Simulation summary

According to r²SCAN+rVV10, Rb₂TlBi in P2₁/m has a mean on site force constant (Rb) of 21 N/m, a mean on site force constant (Tl) of 45 N/m and a mean on site force constant (Bi) of 52 N/m.

According to r2SCAN, Sc₂CrTeO₈ in Cmmm has a mean on site force constant (Sc) of 250 N/m, a mean on site force constant (Cr) of 356 N/m, a mean on site force constant (Te) of 667 N/m and a mean on site force constant (O) of 222 N/m.

According to r2SCAN, Gd2MgIrO6 in P21/c has a mean on site force constant (Gd) of 183 N/m, a mean on site force constant (Mg) of 183 N/m, a mean on site force constant (Ir) of 612 N/m and a mean on site force constant (O) of 186 N/m.

At the r2SCAN level, RaAl₄S₇ in Pmn2₁ shows a mean on site force constant (Ra) of 30 N/m, a mean on site force constant (Al) of 215 N/m and a mean on site force constant (S) of 152 N/m.

According to r²SCAN+rVV10, EuCl₃ in P2₁/m has a mean on site force constant (Eu) of 93 N/m and a mean on site force constant (Cl) of 65 N/m.

According to r2SCAN, BiPtSe in P2₁3 has a mean on site force constant (Bi) of 145 N/m, a mean on site force constant (Pt) of 125 N/m and a mean on site force constant (Se) of 100 N/m.

According to r2SCAN, ScAg₂ in I4/mmm has a mean on site force constant (Sc) of 109 N/m and a mean on site force constant (Ag) of 77 N/m.

At the r2SCAN level, MgCdS2 in I41/amd shows a mean on site force constant (Mg) of 63 N/m, a mean on site force constant (Cd) of 76 N/m and a mean on site force constant (S) of 91 N/m.

According to r²SCAN+rVV10, Sb₂F₇ in P2₁/m has a mean on site force constant (Sb) of 422 N/m and a mean on site force constant (F) of 131 N/m.

At the r²SCAN+rVV10 level, BaMg₂Sb₂ in P3̄m1 shows a mean on site force constant (Ba) of 60 N/m, a mean on site force constant (Mg) of 65 N/m and a mean on site force constant (Sb) of 92 N/m.

At the r²SCAN+rVV10 level, Ca₃SnTe₄ in P4/mmm shows a mean on site force constant (Ca) of 62 N/m, a mean on site force constant (Sn) of 43 N/m and a mean on site force constant (Te) of 68 N/m.

According to r²SCAN+U, CrGeWO6 in P42nm has a mean on site force constant (Cr) of 365 N/m, a mean on site force constant (Ge) of 380 N/m, a mean on site force constant (W) of 555 N/m and a mean on site force constant (O) of 271 N/m.

At the r²SCAN+rVV10 level, HgC₄N₃H₅Cl₂ in P2₁/m shows a mean on site force constant (Hg) of 92 N/m, a mean on site force constant (C) of 828 N/m, a mean on site force constant (N) of 694 N/m, a mean on site force constant (H) of 244 N/m and a mean on site force constant (Cl) of 57 N/m.

According to r²SCAN+U, 9R-BaMnO3 in R-3m has a mean on site force constant (Ba) of 102 N/m, a mean on site force constant (Mn) of 430 N/m and a mean on site force constant (O) of 186 N/m.

At the r2SCAN level, P3-NaVS₂ shows a mean on site force constant (Na) of 39 N/m, a mean on site force constant (V) of 129 N/m and a mean on site force constant (S) of 119 N/m.

At the r2SCAN level, BaZnGe in P6₃/mmc shows a mean on site force constant (Ba) of 53 N/m, a mean on site force constant (Zn) of 72 N/m and a mean on site force constant (Ge) of 81 N/m.

At the r2SCAN level, Rb₂Li₂SiO₄ in P1̄ shows a mean on site force constant (Rb) of 49 N/m, a mean on site force constant (Li) of 91 N/m, a mean on site force constant (Si) of 715 N/m and a mean on site force constant (O) of 244 N/m.

According to r²SCAN+rVV10, C₁₀H₁₀Br₄MnN₂ in C2/c has a mean on site force constant (N) of 880 N/m, a mean on site force constant (H) of 233 N/m, a mean on site force constant (Mn) of 66 N/m, a mean on site force constant (C) of 814 N/m and a mean on site force constant (Br) of 46 N/m.

At the r2SCAN level, ZnMnScS4 in Imma shows a mean on site force constant (Zn) of 90 N/m, a mean on site force constant (Mn) of 121 N/m, a mean on site force constant (Sc) of 136 N/m and a mean on site force constant (S) of 118 N/m.

At the r²SCAN+U level, Sr6Ni5O15 in R32 shows a mean on site force constant (Sr) of 108 N/m, a mean on site force constant (Ni) of 503 N/m and a mean on site force constant (O) of 194 N/m.

At the r²SCAN+rVV10 level, ZnPSeS2 in C2/m shows a mean on site force constant (Zn) of 51 N/m, a mean on site force constant (P) of 352 N/m, a mean on site force constant (Se) of 134 N/m and a mean on site force constant (S) of 148 N/m.

According to r²SCAN+rVV10, C₁₀H₁₆CdN₆NiO₂ in C2/c has a mean on site force constant (Cd) of 119 N/m, a mean on site force constant (Ni) of 415 N/m, a mean on site force constant (C) of 785 N/m, a mean on site force constant (O) of 465 N/m, a mean on site force constant (N) of 685 N/m and a mean on site force constant (H) of 236 N/m.

According to r²SCAN+U, Ni₅O₆ in C2/m has a mean on site force constant (Ni) of 272 N/m and a mean on site force constant (O) of 193 N/m.

At the r2SCAN level, KZn4Sb3O12 in R3 shows a mean on site force constant (K) of 44 N/m, a mean on site force constant (Zn) of 171 N/m, a mean on site force constant (Sb) of 583 N/m and a mean on site force constant (O) of 231 N/m.

At the r²SCAN+rVV10 level, C₅H₆O₄ in P1̄ shows a mean on site force constant (C) of 838 N/m, a mean on site force constant (H) of 220 N/m and a mean on site force constant (O) of 498 N/m.

According to r2SCAN, LiPr₂(CN₂)₂F₃ in C2/c has a mean on site force constant (Li) of 36 N/m, a mean on site force constant (Pr) of 212 N/m, a mean on site force constant (C) of 882 N/m, a mean on site force constant (N) of 499 N/m and a mean on site force constant (F) of 95 N/m.

At the r²SCAN+rVV10 level, MgSO₄·5H₂O in P1̄ shows a mean on site force constant (Mg) of 184 N/m, a mean on site force constant (H) of 268 N/m, a mean on site force constant (S) of 1259 N/m and a mean on site force constant (O) of 483 N/m.

According to r2SCAN, SrV2O6 in Pnma has a mean on site force constant (Sr) of 103 N/m, a mean on site force constant (V) of 647 N/m and a mean on site force constant (O) of 249 N/m.

According to r2SCAN, stillwellite-type BaBPO₅ has a mean on site force constant (Ba) of 101 N/m, a mean on site force constant (B) of 479 N/m, a mean on site force constant (P) of 1035 N/m and a mean on site force constant (O) of 370 N/m.

At the r²SCAN+rVV10 level, Rb₃I₂Cl in P3̄m1 shows a mean on site force constant (Rb) of 28 N/m, a mean on site force constant (I) of 28 N/m and a mean on site force constant (Cl) of 25 N/m.

According to r²SCAN+rVV10, LiHgPO₄ in P4̄2₁m has a mean on site force constant (Li) of 78 N/m, a mean on site force constant (Hg) of 184 N/m, a mean on site force constant (P) of 968 N/m and a mean on site force constant (O) of 326 N/m.

According to r2SCAN, BaMg₄Si₃ in P4/mmm has a mean on site force constant (Ba) of 72 N/m, a mean on site force constant (Mg) of 73 N/m and a mean on site force constant (Si) of 105 N/m.